Calculated properties

With SevenNet-l3i5 (machine-learned potential), we obtain for SnGeSi₂O₈ (space group Pm, monoclinic) (remark: without LO-TO splitting) a maximum zone-center phonon frequency (no LO-TO splitting) of 872 cm⁻¹.
With r2SCAN, we obtain for TaTiWMo (space group Pmmn, orthorhombic) (+3% uniaxial strain along [100]) a cell parameter a of 3.310 angstrom, a b of 4.555 angstrom, a c of 8.779 angstrom, a crystallographic density Dx of 12.76 g/cm3, a mean nearest-neighbour distance of 2.716 angstrom and a distance from tantalum to the closest atom in its first coordination shell of 2.746 angstrom.